Within r2SCAN with HSE06 band edges, the indium arsenide (001)/zirconium carbide interface (remark: this method failed a lab check: a barrier's change between two contacts on one III–V crystal; this method failed a lab check: a barrier's change between two nitrides or other such compounds on Si or Ge) is found to have a Schottky barrier height for electrons of -0.584 eV and a Schottky barrier height for holes of 0.834 eV.
Within r2SCAN+rVV10, Ti₃CN (P3m1) (remark: the magnetic order is undecided) is found to have a largest atomic magnetic moment of 0.29 Bohr magnetons, a J_s of 0.00 T, an unsigned degree of spin polarisation at E_F of 0.00 % and an energy advantage of parallel spin alignment over the best alternative arrangement of -3 meV per magnetic atom.
Within r²SCAN, Zr₂Ta₂GaB₆ (zirconium tantalum gallium boride) (P3m1) is found to have a heat of formation of -0.83 eV/atom.
cubic Laves phase PrPt₂(100) on tetragonal strontium hydride bromide (001) was studied in r2SCAN+rVV10 (remark: this method failed a lab check: work of separation), where its work of separation (WoS) equals 0.519 J/m2.
tetragonal strontium tungstate (001) on cubic copper tantalum sulfide (100) was studied in r2SCAN+rVV10, where its minimum distance across the interface d_min equals 2.00 angstrom.
Within r²SCAN, CoSi2 on Cd2SeTe(110) is found to have an interfacial energy of 1.53 J/m2.
the tetragonal copper tungsten sulfide (001)/tetragonal tungsten trioxide (001) interface was studied in r2SCAN+rVV10 with HSE06 band edges, where its valence band offset of the film with respect to the substrate equals 1.74 eV and its conduction band offset of the film with respect to the substrate equals 2.38 eV.
Within HSE06 + SOC, the GaAsSb (Sb content 75%)/aluminum arsenide heterojunction grown on In₀.₃Ga₀.₇As(110) is found to have a conduction band offset of the second layer with respect to the first layer of 0.0673 eV, a valence band offset of the first layer with respect to the second layer of 1.37 eV, a theoretical band gap E_g of the first layer of 0.462 eV and a theoretical band gap E_g of the second layer of 1.90 eV.
Within r2SCAN+rVV10, the ruthenium dioxide (110)/ML bismuth telluride junction is found to have a work of adhesion W_adh for rigid separation of 0.539 J/m2, an interfacial spacing of 2.02 angstrom, a contact work function of 5.50 eV and a sheet-induced vacuum level shift of -0.781 eV.
Within r2SCAN+rVV10, orthorhombic disilicon dinitride oxide (010) on cubic barium stannate (100) is found to have a work of separation (WoS) of 2.27 J/m2, a minimum distance across the interface d_min of 1.66 angstrom and an interface dipole of 1.91 eV.
rock-salt potassium iodide (110) on hexagonal potassium phosphide (0001) was studied in r2SCAN+rVV10, where its work of separation (WoS) equals 0.324 J/m2, its minimum distance across the interface d_min equals 3.15 angstrom and its interface dipole equals 0.0995 eV.
rhombohedral cadmium chloride (0001) on cubic cadmium telluride (110) was studied in r2SCAN+rVV10, where its work of separation (WoS) equals 0.147 J/m2, its minimum distance across the interface d_min equals 3.67 angstrom and its interface dipole equals -0.0350 eV.
cubic strontium chloride (111) on cubic indium phosphide (111)B was studied in r2SCAN+rVV10, where its work of separation (WoS) equals 0.211 J/m2, its minimum distance across the interface d_min equals 2.68 angstrom and its interface dipole equals -1.11 eV.
the Co-Ni compound CoNi₃ (Pmma) was studied in r²SCAN, where its heat of formation equals 0.02 eV/atom.
Within r2SCAN+rVV10, hexagonal rhenium(101̄0) on cubic hafnium nitride (100) is found to have a work of separation (WoS) of 3.39 J/m2, a minimum distance across the interface d_min of 2.19 angstrom and a ΔΦ (film relative to the substrate) of 2.64 eV.
Within r²SCAN, a (1 3 0)-oriented surface of Zr₃P (zirconium phosphide) (P4₂/n) is found to have an E_surf of 1.94 J/m2.
Within r2SCAN+rVV10, hexagonal tantalum disulfide (0001) on B2 HoMg(100) is found to have a work of separation (WoS) of 3.05 J/m2, a minimum distance across the interface d_min of 2.52 angstrom and a ΔΦ (film relative to the substrate) of 3.07 eV.
W(110) on Mo2C(101) (ζ-Fe2N structure) was studied in r2SCAN+rVV10, where its interfacial cleavage energy equals 4.85 J/m2, its work of adhesion (limited to the metal's work of cohesion) equals 4.85 J/m2, its wetting angle equals 76.2 deg and its interfacial separation equals 1.58 angstrom.
the trigonal MgO₂H₂(0001)/cubic sodium fluoride (100) interface was studied in r2SCAN+rVV10 with HSE06 band edges, where its valence band offset of the film with respect to the substrate equals 1.90 eV and its conduction band offset of the film with respect to the substrate equals -0.389 eV.
Within r2SCAN+rVV10 with HSE06 band edges, Fm-3m Ar(110) on C2/c Al2Ge2O7(110), fit 2 is found to have a valence band offset of the film with respect to the substrate of -2.27 eV and a conduction band offset of the film with respect to the substrate of 2.48 eV.
P-6m2 TaN(11-20) on P42/mnm TaO2(100) was studied in r2SCAN+rVV10, where its work of separation (WoS) equals 4.98 J/m2, its minimum distance across the interface d_min equals 2.11 angstrom and its ΔΦ (film relative to the substrate) equals 0.293 eV.
Within r2SCAN+rVV10, P-3m1 MgCl2(0001) on P42/mnm NiF2(100) is found to have a work of separation (WoS) of 0.202 J/m2, a minimum distance across the interface d_min of 3.05 angstrom and an interface dipole of -0.236 eV.
Within r2SCAN+rVV10, tetragonal MnGa(001) on orthorhombic calcium titanate (010) (remark: this method failed a lab check: work of separation) is found to have a work of separation (WoS) of 2.34 J/m2.
hexagonal tungsten carbide (101̄0) on rock-salt magnesium oxide (100) was studied in r2SCAN+rVV10 (remark: this method failed a lab check: work of separation), where its work of separation (WoS) equals 1.21 J/m2.
Within r2SCAN+rVV10 with HSE06 band edges, the cubic sodium fluoride (100)/hexagonal tungsten diselenide (0001) interface is found to have a valence band offset of the film with respect to the substrate of -3.46 eV and a conduction band offset of the film with respect to the substrate of 3.96 eV.
the hexagonal beryllium oxide (112̄0)/cubic gallium nitride (110) interface was studied in r2SCAN+rVV10 with HSE06 band edges, where its valence band offset of the film with respect to the substrate equals -1.67 eV and its conduction band offset of the film with respect to the substrate equals 4.92 eV.
Within r2SCAN+rVV10, AlB2-type yttrium disilicide (101̄1) on orthorhombic AlGaN₂(010) [wurtzite (10-10)] (remark: this method failed a lab check: work of separation) is found to have a work of separation (WoS) of 1.93 J/m2.
the tetragonal niobium phosphide (001)/cubic calcium oxide (100) interface was studied in r2SCAN+rVV10 with HSE06 band edges (remark: this method failed a lab check: a barrier's change between two metals on one substrate), where its Schottky barrier height for electrons equals 1.62 eV and its Schottky barrier height for holes equals 3.69 eV.
the silica(001) [P4₁2₁2]/tetragonal zirconia(001) interface was studied in r2SCAN+rVV10 with HSE06 band edges, where its valence band offset of the film with respect to the substrate equals -0.535 eV and its conduction band offset of the film with respect to the substrate equals 1.33 eV.
the rutile iridium oxide (110)/tetragonal calcium peroxide (001) interface was studied in r2SCAN+rVV10 with HSE06 band edges (remark: this method failed a lab check: a barrier's change between two metals on one substrate), where its Schottky barrier height for electrons equals 4.16 eV and its Schottky barrier height for holes equals 0.948 eV.
MoNiP (molybdenum nickel phosphide) (P6̄2m) was studied in r²SCAN, where its density equals 8.47 g/cm^3, its energy relative to the most stable decomposition products equals -43 meV/atom, its cohesive energy per atom equals 5.14 eV/atom and its density of states at the Fermi energy equals 0.79 per eV per atom. Measurements on it find a density of 8.26 g/cm³ (ordered Fe2P (C22) type, measured density).
hexagonal cadmium(0001) on rock-salt magnesium oxide (100) was studied in r2SCAN+rVV10 (remark: this method failed a lab check: work of separation), where its work of separation (WoS) equals 0.509 J/m2.